{"compound": "AlTiO3", "space_group": "R-3", "method": "SOGGA", "net magnetization [μB/atom]": 0.20}
{"compound": "NiV", "space_group": "Pm-3m", "method": "PBEsol", "net magnetization [μB/atom]": 0.56}
{"compound": "NaLaVO4", "space_group": "P4/nmm", "method": "PBEsol+SOC", "remark": "not the ground state", "net magnetization [μB/atom]": 0.12}
{"compound": "CoPdNiCs2S4", "space_group": "C2/m", "method": "r2SCAN", "net magnetization [μB/atom]": 0.11}